According to PBEsol, LiCa<sub>2</sub>AgCl<sub>6</sub> (R3, rhombohedral) (P = 1 GPa) (remark: doubtful) has a reciprocal of the direction-averaged inverse hole effective mass of 3.417 m_e.

At the LDA level, HfReSe<sub>3</sub>Te (P3m1, trigonal) shows a formation enthalpy of -0.57 eV per atom.

At the PBEsol level, La<sub>4</sub>IrO<sub>7</sub> (C2/m, monoclinic) shows a mean density of states in a window of roughly ±0.4 eV centred on E<sub>F</sub> of 0.230 states/eV per atom.

According to r2SCAN, Ru3CoPt2Ni2 (Pmmm) (remark: doubtful: it includes the strain energy of another functional's geometry) has a formation enthalpy of 0.07 eV per atom.

According to vdW-DF2, InAl<sub>3</sub>N<sub>2</sub>As<sub>2</sub> (R3m, rhombohedral) has a formation enthalpy of -0.60 eV per atom.

According to mBJ, InGaZnO<sub>4</sub> (R3m, rhombohedral) (remark: doubtful) has a reciprocal of the direction-averaged inverse hole effective mass of 1.712 m_e.

According to HSE06, Rb<sub>2</sub>LiAsF<sub>6</sub> (Fm-3m, cubic) (-3.6% [001] uniaxial strain, lateral dimensions fixed) (remark: doubtful) has a conduction-band effective mass of 1.35 m_e.

According to HISS, V<sub>2</sub>RhCo (P4/mmm, tetragonal) (remark: without LO-TO splitting) has a maximum zone-center phonon frequency (no LO-TO splitting) of 320 cm-1.